P substituting for Al at the coincidence interface of Al3Sc(111) with N-terminated wurtzite AlN(000-1), one solute atom per 1.16 nm², matched at 4:13 surface cells, rotated by 13.9°, AlN strained by 3.2% and 3.2%; PBEsol (remark: not checked against measurements; an idealized interface, with no sites tried inside the AlN); segregation energy from a substitutional site in bulk Al3Sc (negative if bound) (most stable site) -0.82 eV
substitutional Co on the Al site at the Σ5 (310)[001] symmetric tilt grain boundary in L1₂-ordered Al$_3$Sc, Al substitutional site, 1.2 Å off the boundary plane, 1 solute/1.06 nm²; r²SCAN (remark: not checked against measurements); segregation energy from a substitutional site in bulk Al3Sc (negative if bound) -0.36 eV